When gaseous CoCl2(NMe3)⁺ (in loosely held pieces, cation of: dichloro(trimethylamine)cobalt) is calculated with ωB97M-V//ωB97X-D3(BJ) (remark: a ground state's spin is unsure), the ground-state spin multiplicity is 5.
When butanal adsorbed on TiN(111), with a full layer of NH in the places of the next N (coverage 1.08 per nm², intact) is calculated with r2SCAN+rVV10 (remark: an idealized termination), the deformation energy of the surface is 0.02 eV, the deformation energy of the adsorbate is 0.00 eV, the interaction energy of the deformed adsorbate and surface is -0.52 eV and the nonlocal dispersion term of the adsorption energy is -0.33 eV.